First-principles data

Au3PS4 (Pmn21) by PBEsol (remark: doubtful: it relaxed to a cell whose proportions differ from the given one's by over 8%) -> formation energy 0.0 eV per atom
Hf3Ni2IrCu3Al3 (Imm2) by r2SCAN -> formation energy -0.6 eV per atom